| Compound | Space group | System | Method | Remark | Formation energy [eV atom⁻¹] |
|---|---|---|---|---|---|
| Hf1 S4 Zr1 | C2/m, no. 12 | free-standing 2D crystal, 1L nanosheet | LDA | - | -1.75 |
| As2 K2 S6 Sn1 | P-3, no. 147 | - | GGA-PBEsol | doubtful: it includes the strain energy of another functional's geometry | -0.63 |